{"compound": "ferroelectric orthorhombic HfO2", "system": "tantalum–lanthanum defect pair (TaHf–LaHf)", "method": "HSE06", "net spin magnetic moment m_s at defect charge +1 [μB]": 1, "net spin magnetic moment m_s at defect charge 0 [μB]": 0, "net spin magnetic moment m_s at defect charge -1 [μB]": 1, "net spin magnetic moment m_s at defect charge -3 [μB]": 1}
{"compound": "4H-SiC", "space_group": "P63mc", "system": "Be on Si's site", "method": "HSE06", "remark": "another spin is within 0.1 eV", "net spin magnetic moment m_s at defect charge 0 [μB]": 2}
{"compound": "Si", "system": "oxygen–nitrogen defect pair (O_i–N_i)", "method": "HSE06", "net spin magnetic moment m_s at defect charge +1 [μB]": 0, "net spin magnetic moment m_s at defect charge -1 [μB]": 0}
{"compound": "GaN", "system": "lithium–cadmium defect pair (LiGa–CdGa)", "method": "HSE06", "net spin magnetic moment m_s at defect charge -2 [μB]": 1, "net spin magnetic moment m_s at defect charge -3 [μB]": 0}